At the a dielectric-dependent hybrid with spin–orbit coupling level, β-Al0.5Ga1.5O3/β-Al1.5In0.5O3 on β-Ga2O3(−201) shows a CBO (β-Al1.5In0.5O3 relative to β-Al0.5Ga1.5O3) of 0.632 eV, a calculated energy gap of β-Al0.5Ga1.5O3 of 5.41 eV and a calculated energy gap of β-Al1.5In0.5O3 of 6.11 eV. According to a dielectric-dependent hybrid with spin–orbit coupling, the junction between β-Ga0.75Al1.25O3 and β-Ga2O3, pseudomorphic on β-AlGaO3(010) has a CBO (β-Ga2O3 relative to β-Ga0.75Al1.25O3) of -1.36 eV, a calculated energy gap of β-Ga0.75Al1.25O3 of 6.67 eV and a calculated energy gap of β-Ga2O3 of 5.23 eV.